A substitutional zinc impurity at the aluminum site (Zn_Al) (next to 4 Sb) in orthorhombic Al4AsSb3 in Amm2, #38 (1 in every 16 substituted) was studied in GGA-PBE, where its theoretical largest E_g near the Fermi energy equals 0.271 eV and its theoretical occupied-unoccupied gap equals 0.000 eV.